Calculations on the Mo self-interstitial (Mo$_\text{i}$) in Y$_2$Mo$_4$O$_{15}$ (space group P2$_1$/c) with HSE06 hybrid DFT (remark: further charges may be stable) yield a transition level above valence band (+6/+5) of 0.08 eV, a transition level below conduction band (+6/+5) of 4.71 eV, a transition level above valence band (+5/+4) of 1.02 eV, a transition level below conduction band (+5/+4) of 3.78 eV, a transition level above valence band (+4/+3) of 1.59 eV and a transition level below conduction band (+4/+3) of 3.20 eV.
Calculations on a BaTb$_2$S$_4$(100) slab (space group Pnma) (outermost layer Ba, subsurface S, from the bulk band edges) with r2SCAN+rVV10 (remark: 4f levels left out) yield an electron affinity of 2.52 eV.
With r2SCAN meta-GGA, we obtain for a C-on-O substitution adjacent to a Sn-on-Ga substitution (CO–SnGa) in β-gallium oxide (space group C2/m) a binding energy (positive if they attract) (C_O(0) + Sn_Ga(+1) → C_O–Sn_Ga(+1)) of 0.22 eV and a binding energy (positive if they attract) (C_O(-2) + Sn_Ga(+1) → C_O–Sn_Ga(-1)) of 1.52 eV.
With r2SCAN meta-GGA, we obtain for the (10$\bar{1}$0) surface of hibonite (calcium hexaaluminate) (outermost layer Ca (out of CaAl$_6$O$_2$), subsurface O, a half-occupied layer of O, Al$_6$O$_2$ (out of CaAl$_6$O$_2$) and 2 O, from the bulk band edges) an electron affinity of 1.27 eV.
With r2SCAN meta-GGA, we obtain for a neutral N vacancy (VN) in θ-tantalum nitride (space group P$\bar{6}$m2) (N-rich) a unrelaxed formation energy of 5.29 eV and a change of net moment of 0.0 μB.
Calculations on the S self-interstitial (S$_\text{i}$) in GaPSeS$_3$ (space group P1) (in the growth that favours it most) with r2SCAN with HSE06 band edges (remark: further charges may be stable) yield a formation energy with Fermi level in mid gap of 1.32 eV.
Calculations on S vacancy in Mg2HgS3 (space group Fdd2) (site 16b at 0.01 0.08 0.88) with r2SCAN with HSE06 band edges (remark: further charges may be stable) yield a zero phonon line (hole capture at charge -2) of 2.49 eV, a relaxation energy (hole capture at charge -2) of 0.61 eV, a mean phonon energy (hole capture at charge -2) of 24 meV, a classical barrier to nonradiative capture (hole capture at charge -2) of 1.47 eV, an emission peak if radiative (hole capture at charge -2) of 1.89 eV and an emission width at 300 K (hole capture at charge -2) of 0.43 eV.
Calculations on TlOCl (space group Pmmn) with r2SCAN+rVV10 yield a layer electron affinity of 6.38 eV, a layer thickness between outermost nuclei of 5.84 Å, a layer spacing in the crystal of 8.10 Å and a shortest contact between layers of 3.61 Å.
With r2SCAN meta-GGA, we obtain for the (10-12) surface of MoN2 (space group P-6m2) (ending in MoN over N, from the bulk band edges) an electron affinity of 3.13 eV.
With r2SCAN with HSE06 band edges, we obtain for a H vacancy (VH) in tetragonal potassium borohydride (in equilibrium with the phases into which the crystal would decompose) a formation energy with Fermi level at valence band top (charge +1) of -1.96 eV, a formation energy with Fermi level at valence band top (charge 0) of 1.29 eV and a formation energy with Fermi level at valence band top (charge -1) of 7.53 eV.
Calculations on a neutral Al vacancy (VAl) in YAM (space group P2$_1$/c) (site 4e at 0.22 0.18 0.63, Al-rich) with r2SCAN meta-GGA yield a formation energy of 11.14 eV.
Calculations on interstitial O in VO(PO4) (space group P4/n) (in the growth that favours it most) with r2SCAN+rVV10 with HSE06 band edges (remark: further charges may be stable) yield a formation energy with Fermi level at valence band top (charge +2) of 0.05 eV, a formation energy with Fermi level at valence band top (charge +1) of 1.49 eV and a formation energy with Fermi level at valence band top (charge 0) of 2.78 eV.
With r2SCAN+U, we obtain for a CuNiCr$_2$O$_8$(112) slab (space group C2/m) (outermost layer O, subsurface 2 O) a moment within spheres of topmost atoms (Ni) of 1.64 μB and a moment within spheres of topmost atoms (Cu) of 0.61 μB.
Calculations on F on the S site in kesterite ZnAg2GeS4 (space group I-4) with r2SCAN with HSE06 band edges yield a transition level above valence band (+1/-1) of 1.39 eV and a transition level below conduction band (+1/-1) of 0.77 eV.
With r2SCAN+rVV10 with HSE06 band edges, we obtain for a F vacancy (VF) in SbOF$_3$ (space group P$\bar{1}$) (site 2i at 0.4 0.13 0.27) a unpaired electrons (charge +1) of 0.00, a unpaired electrons (charge 0) of 1 and a unpaired electrons (charge -1) of 0.00.
Calculations on a Sb-on-Zn substitution (SbZn) in wurtzite zinc oxide (space group P6$_3$mc) with r2SCAN with HSE06 band edges (remark: further charges may be stable) yield a transition level above valence band (+3/+2) of 1.03 eV, a transition level below conduction band (+3/+2) of 1.49 eV, a transition level above valence band (+2/+1) of 1.32 eV, a transition level below conduction band (+2/+1) of 1.20 eV and a transition level below conduction band (+1/0) of 0.03 eV.